{"compound": "InAlS₃", "space_group": "Cmc2₁", "method": "r2SCAN+rVV10", "volume [Å³ per atom]": 22.3}
{"compound": "BiInSe₃", "space_group": "Pnma", "method": "r²SCAN", "volume [Å³ per atom]": 28.3}